{"formula": "post-perovskite Ga2O3", "xc": "DFT (PBEsol)", "mass per unit volume [g/cm³]": 6.714, "⟨d_NN⟩ [Å]": 1.961, "lattice constant a [Å]": 2.794, "lattice constant b [Å]": 9.288, "c [Å]": 7.146, "shortest distance between gallium and a neighbouring atom [Å]": 1.948, "experiment": "Ga2O3 (α, R-3c): density = 6.48 g/cm³ (293 K)"}